Task: estimate the RPBE result for a silver adatom on nickel (100) (remark: the same calculation in r2SCAN+rVV10 missed its lab check on metal adatoms).
Answer: adsorption energy relative to the free atom (negative = bound) -2.133 eV

Q: What does rev-vdW-DF2 give for a single Ag adatom on bare InP(110) (remark: the same calculation in r2SCAN+rVV10 missed its lab check on metal adatoms)?
A: The adsorption energy relative to the free atom (negative = bound) is -1.701 eV.

Q: What does r2SCAN+rVV10 give for a single Ni adatom on Ir(100) (remark: this method missed its lab check on metal adatoms; functionals disagree on its spin)?
A: The adsorption energy relative to the free atom (negative = bound) is -4.918 eV.

Q: What does r2SCAN+rVV10 give for a single Zr adatom on Pd(100) (remark: this method missed its lab check on metal adatoms; the slab's magnetism may be an artefact)?
A: The adsorption energy relative to the free atom (negative = bound) is -8.011 eV.

Q: What does DFT-PBEsol give for a sulfur adatom on aluminum (111) (remark: not checked against measurements)?
A: The adsorption energy relative to the free atom (negative = bound) is -5.433 eV.

Task: estimate the r2SCAN+rVV10 result for a single C adatom on monolayer WS2 (remark: not checked against measurements).
Answer: adsorption energy relative to the free atom (negative = bound) -1.749 eV

Task: estimate the HSE06+D3(BJ)//r2SCAN+rVV10 result for a single Nb atom adsorbed on monolayer 1T-ZrS2 (remark: the same calculation in r2SCAN+rVV10 missed its lab check on metal adatoms).
Answer: adsorption energy relative to the free atom (negative = bound) -5.220 eV

Q: What does DFT-PBEsol give for a single Pt adatom on Ag(111) under 1.5% of biaxial tension (remark: the same calculation in r2SCAN+rVV10 missed its lab check on metal adatoms)?
A: The adsorption energy relative to the free atom (negative = bound) is -4.271 eV.

Q: What does r2SCAN+rVV10 give for a single Bi adatom on Au(111) (remark: this method missed its lab check on metal adatoms)?
A: The adsorption energy relative to the free atom (negative = bound) is -3.014 eV.

Task: estimate the RPBE result for a single Ni adatom on Cu(110) under 3% of biaxial compression (remark: the same calculation in r2SCAN+rVV10 missed its lab check on metal adatoms).
Answer: adsorption energy relative to the free atom (negative = bound) -3.321 eV

Q: What does r2SCAN+rVV10 give for an individual Co atom on the (110) surface of V (remark: this method missed its lab check on metal adatoms; functionals disagree on its spin; the slab's magnetism may be an artefact)?
A: The adsorption energy relative to the free atom (negative = bound) is -4.327 eV.

Task: estimate the r2SCAN+rVV10 result for a single Ru adatom on the bare anatase TiO2(101) surface (remark: this method missed its lab check on metal adatoms; a lower site may have been missed; it lies within the top layers, so is no ordinary adatom).
Answer: adsorption energy relative to the free atom (negative = bound) -3.100 eV

Q: What does RPBE give for a single W adatom on Ru(0001) with Pd in a quarter of its top layer (remark: the same calculation in r2SCAN+rVV10 missed its lab check on metal adatoms; the added element's arrangement is assumed)?
A: The adsorption energy relative to the free atom (negative = bound) is -6.417 eV.